First-principles data

| Formula | Symmetry | System | Method | Remark | Result |
|---|---|---|---|---|---|
| F4 Gd3 O2 | I4/mmm | - | r2SCAN | without LO-TO splitting | highest phonon wavenumber at q = 0 (without LO–TO splitting) 521 cm^-1 |
| Ca2 O6 Rh1 Zn1 | C2/m | at p = 2.5 GPa | MGGAC | - | magnetic moment per atom 0.30 μB per atom |
| Al1 Cu1 Mg2 S4 | I4̄2m | - | MACE-MPA-0 (machine-learned potential) | - | C44 32.02 GPa; ν (Hill average) 0.333; polycrystalline P-wave velocity 5.959 km/s; polycrystalline shear wave velocity 2.979 km/s; Debye temperature ΘD from the average sound velocity 361.1 K |
| Mo1 Nb2 Se10 W1 | P4̄m2 | - | PET-OMAD-S (machine-learned potential) | without LO-TO splitting | highest phonon wavenumber at q = 0 (without LO–TO splitting) 337 cm^-1 |
| O3 Pb1 Zn2 | Immm | at p = 2.5 GPa | r²SCAN+D3(BJ) | - | hole effective mass (harmonic mean over directions) 0.844 m_0 |
| alpha-LiIO₃ | - | under uniaxial strain of +1% in the [0001] direction | PBEsol | - | ⟨ε⊥⟩ -0.095 % |
| C1 Nb2 | P3̄m1 | - | r2SCAN | doubtful | average vF 3.243 10⁵ m/s |
| Ba6 S1 Se4 | C2/m | +1% (100) biaxial strain | r2SCAN | - | distance from S to its farthest first-shell neighbor 3.270 angstrom; ε⊥ (normal to the (100) plane) -0.842 % |
| Sc3Ag2Cu | P-3m1 | - | PBEsol | - | density of states within about 0.4 eV of the Fermi energy 0.949 states/eV per atom; Voigt–Reuss–Hill shear modulus 34.63 GPa; Young's modulus E in the Hill approximation 92.55 GPa; C11 147.1 GPa; C12 73.26 GPa; C13 61.68 GPa |
| Li2 Nb2 S1 Se3 | P3m1 | - | LDA | - | effective mass of electrons 0.51 m_0 |
| Mo1 Nb1 Te4 | Amm2 | - | BEEF-vdW | - | volume per atom 27.6 A^3/atom |
| SbGaO2Se | P4mm | -0.75% biaxial strain in the (001) plane | r²SCAN0 | - | calculated Eg 2.61 eV |